First-principles data

Q: What does HSE give for Cl on S's site beside Cl on S's site in the same plane in free-standing monolayer 2H-MoS2?
A: The q at EF = E_VBM + Eg/2 is 1 e, the maximum stable charge state is 2 e and the lowest accessible stable charge state q is 0.00 e.